Calculated properties

BP (space group F-43m) doped with 6.7×10²⁰ cm⁻³ S occupying 1.56% of the P sublattice, periodic array of neutral dopants, at the undoped r2SCAN lattice, no spin-orbit coupling
functional: HSE06 on r2SCAN geometries
remark: this method missed its lab check
calculated carrier-induced bandgap shift at matched electron density (undoped host, uniform neutralising background): -0.021 eV
conductivity effective mass of the undoped host with an equal electron concentration in jellium: 0.368 m_0
bare plasma energy of the jellium-doped host at the same electron density: 1.58 eV

BP (F-43m) with Se on 6.25% of the P sites (2.7×10²¹ cm⁻³), periodic array of neutral dopants, at the undoped r2SCAN lattice, no spin-orbit coupling
functional: r2SCAN
remark: the same calculation in HSE06 missed its lab check
calculated carrier-induced bandgap shift at matched electron density (undoped host, uniform neutralising background): -0.020 eV
conductivity effective mass of the undoped host with an equal electron concentration in jellium: 0.443 m_0
bare plasma energy of the jellium-doped host at the same electron density: 2.89 eV

InSb (space group F-43m) doped with 4.5×10²⁰ cm⁻³ Ge occupying 3.12% of the Sb sublattice, periodic array of neutral dopants, at the undoped r2SCAN+rVV10 lattice, no spin-orbit coupling
functional: LAK on r2SCAN geometries
remark: the same calculation in HSE06 missed its lab check
calculated Δ(EC − EV) of the pristine host with the same density p of jellium-compensated holes: -0.002 eV
upward shift of the absorption onset energy (pristine host, same hole density, uniform neutralising background): 0.397 eV
hole optical effective mass (undoped host, same hole concentration, jellium background): 0.381 m_0
bare plasma frequency ωp of the pristine host at equal hole density in a uniform neutralising background: 1.28 eV

F-43m BP with [Si_B] = 2.7×10²¹ cm⁻³ (6.25% of B sites), periodic array of neutral dopants, at the undoped r2SCAN lattice, no spin-orbit coupling
functional: LAK on r2SCAN geometries
remark: the same calculation in HSE06 missed its lab check
calculated carrier-induced bandgap shift at matched electron density (undoped host, uniform neutralising background): -0.022 eV
conductivity effective mass of the undoped host with an equal electron concentration in jellium: 0.451 m_0
bare plasma energy of the jellium-doped host at the same electron density: 2.86 eV

F-43m GaSb with [S_Sb] = 1.1×10²¹ cm⁻³ (6.25% of Sb sites), periodic array of neutral dopants, at the undoped r2SCAN+rVV10 lattice, no spin-orbit coupling
functional: TASK on r2SCAN geometries
remark: the same calculation in HSE06 missed its lab check
calculated carrier-induced bandgap shift at matched electron density (undoped host, uniform neutralising background): -0.013 eV

2H-MoS2 (P63/mmc) with Re on 3.12% of the Mo sites (5.8×10²⁰ cm⁻³), bulk layered crystal, periodic array of neutral dopants, at the undoped r2SCAN+rVV10 lattice, no spin-orbit coupling
functional: TASK on r2SCAN+rVV10 geometries
remark: the same calculation in HSE06 missed its lab check; the band edge that is followed isn't the host's outermost in this method
calculated carrier-induced bandgap shift at matched electron density (undoped host, uniform neutralising background): -0.006 eV

I-substituted cubic ZnS (F-43m) ([I] = 1.6×10²¹ cm⁻³, 6.25% of S sites), periodic array of neutral dopants, at the undoped r2SCAN lattice, no spin-orbit coupling
functional: TASK on r2SCAN geometries
remark: the same calculation in HSE06 missed its lab check
calculated carrier-induced bandgap shift at matched electron density (undoped host, uniform neutralising background): -0.097 eV

antimony-doped diamond (Fd-3m, 1.56% of C sites substituted, 2.8×10²¹ cm⁻³), periodic array of neutral dopants, at the undoped r2SCAN lattice, no spin-orbit coupling
functional: r2SCAN
remark: the same calculation in HSE06 missed its lab check
calculated carrier-induced bandgap shift at matched electron density (undoped host, uniform neutralising background): -0.014 eV
conductivity effective mass of the undoped host with an equal electron concentration in jellium: 0.430 m_0
bare plasma energy of the jellium-doped host at the same electron density: 2.98 eV